Computed values

According to r2SCAN+rVV10, a self-localized electron in monoclinic C₁₈H₆F₆N₂O₄ (No. 14) (remark: the carrier may be free) has a self-trapping energy E_ST of 0.18 eV.
According to r2SCAN, monoclinic Zr₅HfN₆(101̄) surface (No. 12) (top layer Zr5HfN6, then Zr5HfN6) has a half the trace of the surface stress tensor (tensile positive) of 4.1 N/m.
According to HSE06, O on N's site next to interstitial N in wurtzite AlN (P63mc) (remark: O_N–N_i(-2) has rearranged away from the named sites) has a total magnetization for charge state q = -2 of 0 μ_B.
At the HSE06 level, a vacancy of O next to a vacancy of O in HfSiO4 (I41/amd) shows a (2+/4+) transition level above the valence band of 3.31 eV, a (2+/4+) transition level below the conduction band of 3.93 eV, a (+/2+) double donor level above the valence band of 3.38 eV, a (+/2+) double donor level below the conduction band of 3.86 eV, a (0/+) donor level above the valence band of 4.09 eV and a (0/+) donor level below the conduction band of 3.15 eV.